{"formula": "hydroxylated α-Al2O3(0001), with 5.1 terminal OH and 5.1 bridging OH per nm²", "case": "reaction O-H* + SiH(NMe2)3 → O-SiH(NMe2)2* + HNMe2 (first ligand exchange), 1.37 nm² cell", "xc": "r2SCAN+rVV10", "zero-point vibrational energy (ZPVE) correction to the barrier height, measured from the adsorbed state [eV]": -0.09, "zero-point energy correction to the transition-state energy relative to the separated reactants [eV]": -0.06, "ΔE_ZPE of adsorption, prior to reaction [eV]": 0.03, "zero-point vibrational energy (ZPVE) correction to the reaction energy between separated reactants and separated products [eV]": 0.01}
{"formula": "niobium", "case": "pair made of substitutional vanadium and a lattice vacancy, in the energetically most favorable arrangement on its migration route", "xc": "RPBE", "site-projected magnetic moment at the solute, μ_solute [μ_B]": 0.0, "difference in total spin moment between the defective and perfect supercells, M(defect) − M(perfect) [μ_B]": 0.0}
{"formula": "V_Se with an added N in the near-interface region of amorphous Al2O3 on a WSe2 monolayer", "case": "1.6 Å from interface 1, on the WSe2 monolayer side", "xc": "HSE06+D3(BJ)", "remark": "one site in one model; one charge is only metastable; includes a wider rearrangement of the stack; this method missed its lab check", "energy separation from the monolayer WSe2 VBM up to the (+1/0) transition level [eV]": -0.19}
{"formula": "N2(ad) on a Rh(111) slab preloaded with 1.9 C5H4Et groups per nm²", "case": "1.57 nm² surface supercell", "xc": "rev-vdW-DF2", "shortest adsorbate-to-substrate N–Rh bond distance [Å]": 1.90, "internal N-N bond length of the adsorbate [Å]": 1.13}
{"formula": "hydroxylated (101) surface of α-cristobalite SiO2, 4.9 OH nm⁻², all single silanols", "case": "reaction O-SbCl2* + Sb(SiMe3)3 → O-SbCl(Sb(SiMe3)2)* + SiMe3Cl (ligand swap with a co-reactant; following O-H* + SbCl3 → O-SbCl2* + HCl; the grafted Sb is bonded to one O of the surface), surface cell area 1.63 nm²", "xc": "transition-state theory on HSE06-D3(BJ)//r2SCAN+rVV10", "remark": "not checked against measurements", "log10 k_ads→TS (k in s⁻¹) at 100 °C": 0.1, "log10 k_ads→TS (k in s⁻¹) at 200 °C": 2.7, "log10 k_ads→TS (k in s⁻¹) at 300 °C": 4.5, "log10 k_ads→TS (k in s⁻¹) at 400 °C": 5.7}
{"formula": "C at the Σ3 (112)[1-10] symmetric tilt grain boundary in fcc Ir", "case": "interstitial, 2.76 solute atoms per nm²", "xc": "LAK + Landauer transport", "remark": "the same calculation in r2SCAN missed its lab check on pure metals' clean boundaries; may not be converged", "increase in resistance-area product over the clean boundary [fΩ m²]": -0.027, "ASR (area-specific resistance) [fΩ m²]": 0.576, "average probability of electron reflection [%]": 53.2, "area-normalised Landauer conductance, G/A [×10¹⁵ S/m²]": 0.9227}
{"formula": "single Rh impurity atom in glassy SiOₓ with x = 1.5", "case": "averaged over cells with only the lowest-energy site of each counted", "xc": "HSE06 on r2SCAN geometries", "remark": "not checked against measurements; the glass is a bond-switching model", "(+/0) thermodynamic transition level above the valence band edge [eV]": 1.87, "(0/-) thermodynamic transition level above the valence band edge [eV]": 2.04}
{"formula": "germanium", "case": "interstitial C atom (C_i), at the measured lattice, charge +1, spin 1/2, about C2v symmetry, nucleus: Ge with 4 Ge at 2.43 to 2.45 Å, 3.44 Å from the atom with the most spin, mean of 4 alike", "xc": "HSE06", "remark": "the isotropic part lacks core polarization", "isotropic ⁷³Ge hyperfine constant [MHz]": -11.9, "⁷³Ge dipolar hyperfine constant T (A∥ = a_iso + 2T) [MHz]": -1.67}
{"formula": "reaction of SiF4 with Si2Cl6 to form SiCl3SiF3 and SiCl3F in the gas phase", "xc": "PBE0-D3(BJ)//ωB97X-D3(BJ)", "remark": "not checked against measurements", "activation enthalpy at 298 K relative to the separated reactants on the singlet surface [kJ mol⁻¹]": 293.6}
{"formula": "reaction W(CH3)* → W* + CH3* on Si-terminated tetragonal WSi2(112) precovered with 4.8 CH per nm²", "case": "1.24 nm² surface supercell", "xc": "optB88-vdW//rev-vdW-DF2", "remark": "the same calculation in rev-vdW-DF2 missed its lab check on clean surfaces' barriers; the surface itself rearranges; only an estimate, as no saddle converged", "E_TS − E_IS, with the adsorbed reactant as initial state [eV]": 1.34, "E_TS(covered) − E_TS(clean), both relative to the gas phase [eV]": 0.84}
{"formula": "bare (110) surface of RuAl", "case": "ordered monolayer of the phosphonic acid C12H11O3P (R-PO(OH)2 → RPO3H* + ½ H2, R = biphenyl-4-yl), molecular coverage 3.99 nm⁻², 2 per periodic cell", "xc": "rev-vdW-DF2", "remark": "not checked against measurements; r2SCAN+rVV10's magnetism here may be an artefact", "reaction energy per molecule relative to the uncoated surface and gas-phase molecules (negative = favorable) [eV]": -2.56, "grafting energy per unit area from the vapour onto the ungrafted surface (negative = favourable) [eV/nm²]": -10.2, "work function of the surface without the monolayer [eV]": 4.94}
{"formula": "reaction [Cr(H2O)6]³⁺ + Br⁻ ⇌ [CrBr(H2O)5]²⁺ + H2O in aqueous solution", "xc": "ωB97M-V/C-PCM//B3LYP-D4 with no outer waters", "remark": "the same calculation in ωB97M-V/SMD missed its lab check", "base-10 logarithm of the binding constant K at 25 °C": 10.5}
{"formula": "a-GaZnO (Ga:Zn = 5:1)", "case": "Ga atom (bonded to 4 O and 1 H; to 5 O without the defect; 1.78 Å from the defect) at an O vacancy holding one H (charge +1; as H on metal; the missing O was bonded to 3 Ga; nearest metals Ga at 1.8 Å, Ga at 1.8 Å, Ga at 2.0 Å, Zn at 2.9 Å and Ga at 3.0 Å)", "xc": "r2SCAN", "remark": "not checked against measurements; a learned potential made the glass; without the cell's charged background, about 0.2 eV higher per unit of positive charge; with the core hole its sign may differ", "Ga 1s binding energy shift in the initial-state approximation, relative to the Ga mean in the pristine film [eV]": 0.07, "Ga 1s BE shift (initial state only, same atom, defective minus pristine) [eV]": 0.32}
{"formula": "fourth transition state in the aqueous cleavage of the Si-Si bond of SiH2(NH2)-SiH3 (a cluster model of silicon-rich nitride) by HF", "case": "3 further explicit waters, etchant at 1 mol/L, associative path; at this point: 2 H transfers", "xc": "ωB97M-V/SMD//B3LYP-D4", "q_IAO(central Si) [e]": 1.37, "partial charge on the leaving silicon from intrinsic atomic orbital analysis [e]": -0.17}
{"formula": "amorphous Si2N2O with 1.7 NH2, 3.4 OH and 3.4 NH per nm²", "case": "etch step (*N)(*O)2SiF + HF(g) → (*N)(*O)SiF2 + *OH (HF breaking the Si-O back bond, with a neighbouring group of the surface as the proton's relay), at the Si that starts bonded to F at 1.59, O at 1.62, O at 1.62 and N at 1.70 Å, whose 1.62 Å bond breaks, 1.18 nm² cell", "xc": "r2SCAN+rVV10", "remark": "its edge-sharing tetrahedra may be unusually reactive; one patch of a glass that a learned potential made; one site of one small amorphous model; the surface is metastable, as it has a lower form", "vibrational zero-point correction to the product energy with respect to the infinitely separated reactants [eV]": 0.09}
{"formula": "amorphous mixed oxide of indium, gallium and zinc in the atomic proportions 2:1:3", "case": "O atom (bonded to 3 In; 3.00 Å from the defect) at an O vacancy (charge +2; the missing O was bonded to 2 In and 1 Zn; nearest metals Zn at 2.1 Å, In at 2.4 Å, In at 2.8 Å, Zn at 3.1 Å and Zn at 3.1 Å)", "xc": "r2SCAN", "remark": "such values missed their lab check; a learned potential made the glass; includes a lasting rearrangement of the glass", "¹⁷O C_Q [MHz]": 4.34, "η (EFG)": 0.30}
{"formula": "bare monoclinic ZrO2(001)", "case": "C atom (in C5H7O2; bonded to O and 2 C; one of 2 alike) of reacted acetylacetone (enol) (split into C5H7O2 (on Zr) and H (on O)), coverage 0.93 per nm²", "xc": "HSE06 ΔSCF on r2SCAN+rVV10 geometries", "remark": "its lab check passed, but had no case like this; the surface is metastable, as it has a lower form; other products may be lower; less sure, as electrons probably drifted into a level that the hole pulls down", "C 1s core ionization energy (relative to the vacuum level of the surface with no adsorbate, calibrated using one experimental peak) [eV]": 293.20}
{"formula": "m-HfO2(001), aminated, with bridging NH2 and bridging OH densities of 3.8 and 3.8 per nm² respectively", "case": "band of the bend of NH bonded to two Hf and Mo (the lower in wavenumber of 2 such; one mode per cell) at the reacting site after the step N-H* + MoO2Cl2 → N-MoO2Cl* + HCl, 1.1 nm² supercell", "xc": "PBEsol", "remark": "such values missed their lab check in r2SCAN+rVV10; the product may have lower forms", "vibrational frequency in the harmonic approximation [cm-1]": 673}
{"formula": "diamond cubic Si", "sg": "Fd-3m", "case": "In on Si's site next to Te on Si's site, charge 0, spin 1/2, about C3v symmetry, nucleus: Si with 4 Si at 2.35 to 2.36 Å, 3.63 Å from the atom with the most spin, mean of 6 alike", "xc": "PBEsol on HSE06 geometries", "remark": "the cell is far too small for this state", "spin density integrated over the atom's Voronoi cell [electrons]": 0.011}
{"formula": "Si on C's site near the interface of nitrided SiO2 on the polar faces of 4H-SiC", "case": "3.1 Å into the 4H-SiC from interface 2, the C face, (000-1), of 4H-SiC against nitrided SiO2, at a site bonded to 4 Si, Fermi level at the VBM of 4H-SiC, against Si and graphite", "xc": "HSE06", "remark": "one site in one model; includes a wider rearrangement of the stack; not converged with the cell's size; not checked against measurements", "ΔE_f, charge state +4 [eV]": 2.11, "ΔE_f, charge state +3 [eV]": 2.40}
{"formula": "Mo2C", "sg": "Pbcn", "case": "interstitial N, most stable site, N takes a site of C and pushes that atom out, N next to 6 Mo and 1 C, host C displaced off the lattice sites", "xc": "r2SCAN", "N vibrational energy ħω (lowest of three modes, frozen host lattice) [meV]": 59, "second-lowest of the three local vibrational mode energies of N (host atoms fixed) [meV]": 62, "energy of the highest of the three local vibrational modes of N in a frozen host lattice [meV]": 64}
{"formula": "InGaZnO4", "sg": "P2/m", "case": "W on In's site next to a vacancy of Ga, with its cations ordered, on the In site with 6 O neighbours at a mean 2.19 Å, net spin 2 μB at charge +2 and 1 μB at charge +1", "xc": "HSE06", "mass-weighted displacement ΔQ between charge states +2 and +1 [amu^½ Å]": 3.30, "max. atomic displacement, +2/+1 [Å]": 0.22}
{"formula": "rhombohedral molybdenum disulfide", "case": "substitutional Mn impurity at the Mo site (Mn_Mo)", "xc": "HSE06", "remark": "this method missed its lab check on levels", "luminescence band width at 300 K for capture of an electron by the defect with charge 0 [eV]": 0.19}
{"formula": "gas-phase dissociation PCl2(hmds) → PCl(hmds) + Cl", "case": "hmds: bis(trimethylsilyl)amido", "xc": "PBE0-D3(BJ)//ωB97X-D3(BJ)", "remark": "not checked against measurements", "BDE at 0 K [eV]": 3.35}